Simulation summary

| Compound | System | Functional | Remark | Result |
|---|---|---|---|---|
| tetragonal P42/nmc HfO2 with Y and Ta substituting 12.5% and 12.5% of the cations, respectively | zero external stress, random alloy modelled by one Hf24Y4Ta4O64 SQS | PBEsol | not checked against measurements; the tetragonal cell is distorted, and is tetragonal only on average | mean optical dielectric constant 5.18 |
| atomic F adsorbed on N-terminated ε-TaN(10-11) | - | rev-vdW-DF2 | this method missed its lab check on binding energies | harmonic Gibbs free energy of adsorption at 10 Pa and 200 °C -5.25 eV; harmonic Gibbs free energy of adsorption at 10 Pa and 300 °C -5.05 eV; harmonic Gibbs free energy of adsorption at 10 Pa and 400 °C -4.84 eV |